First-principles data

When a shorted capacitor of polar (Pca21) Hf0.5Zr0.5O2 (001) between Ti-ended TiN(111) electrodes (8 cation planes thick, ordered alloy, rock-salt TiN strained to fit the film, abrupt single-domain model, polarization counted from cubic fluorite, polarized from bottom to top, with one O vacancy between cation planes 7 and 8 from the bottom, on a site that is threefold in the bulk, one per 79 Å², neutral cell) is calculated with RPBE on r²SCAN+rVV10 geometries (remark: not checked against measurements; the film became distorted at an interface), the E_f(vacancy) (vs. O₂ at 0 K, uncorrected) is 4.83 eV.
We ran RPBE on r²SCAN+rVV10 geometries on a shorted capacitor of polar (Pca21) Hf0.5Zr0.5O2 (111) between Ru(0001) electrodes (6 cation planes thick, ordered alloy, hcp Ru strained to fit the film, abrupt single-domain model, polarization counted from cubic fluorite, polarized from bottom to top, with one O vacancy just under cation plane 6 from the bottom (by its place in the cubic fluorite), on a site that is threefold in the bulk, one per 45 Å², neutral cell) (remark: not checked against measurements) and found that its E_f(vacancy) (vs. O₂ at 0 K, uncorrected) is 4.35 eV.